Computed values

With r2SCAN, we obtain for a dilute Ga solute in Hf3Si2 [P4/mbm] a ΔH$_{sol}$(Ga on Hf site) of 0.69 eV, a ΔH$_{sol}$(Ga on Hf site) at saturation of 1.21 eV, a volume change per Ga atom substituting for Hf of -5.3 Å3 and a solute–vacancy binding energy of Ga substituting for Hf of 0.99 eV.